Calculated properties

r²SCAN+rVV10 gives N2 adsorbed on Si(111), with one H on each top Si atom (coverage 0.87 per nm², intact) an adsorption-induced deformation energy of the surface of 0.00 eV, an adsorbate distortion energy of 0.00 eV, a ΔE_int of the deformed adsorbate and slab of -0.06 eV, a change in nonlocal dispersion energy on adsorption of -0.05 eV, a ΔZPVE upon adsorption of 0.01 eV and a highest normal-mode wavenumber of the adsorbate in the harmonic approximation of 2426 cm⁻¹.

r²SCAN+rVV10 gives B2H6-adsorbed hydroxylated m-HfO2 (-111) surface, 2.3 bridging and 2.3 terminal OH groups/nm² (coverage 0.76 × 10¹⁴ cm⁻², molecular state) (remark: at best metastable, as a reacted form is lower in r2SCAN+rVV10) an adsorption-induced deformation energy of the surface of 0.03 eV, an adsorbate distortion energy of 0.02 eV, a ΔE_int of the deformed adsorbate and slab of -0.61 eV and a change in nonlocal dispersion energy on adsorption of -0.25 eV.

r²SCAN+rVV10 predicts that HBr adsorbed on α-cristobalite SiO2(101) with 2.4 × 10¹⁴ OSiMe3 and 2.4 × 10¹⁴ OH per cm² (coverage 0.61 × 10¹⁴ cm⁻², molecular state) (remark: one of several forms of this termination) has an adsorption-induced deformation energy of the surface of 0.10 eV, an adsorbate distortion energy of 0.02 eV, a ΔE_int of the deformed adsorbate and slab of -0.57 eV, a change in nonlocal dispersion energy on adsorption of -0.19 eV, a ΔZPVE upon adsorption of 0.05 eV and a highest normal-mode wavenumber of the adsorbate in the harmonic approximation of 2206 cm⁻¹.

r²SCAN+rVV10 gives TiI4 on hydroxylated α-Al2O3(0001) with 15.3 bridging OH per nm² (coverage 0.73 × 10¹⁴ cm⁻², molecular state) an adsorption-induced deformation energy of the surface of 1.87 eV, an adsorbate distortion energy of 3.94 eV, a ΔE_int of the deformed adsorbate and slab of -7.44 eV, a change in nonlocal dispersion energy on adsorption of -0.78 eV, a ΔZPVE upon adsorption of 0.01 eV and a highest normal-mode wavenumber of the adsorbate in the harmonic approximation of 268 cm⁻¹.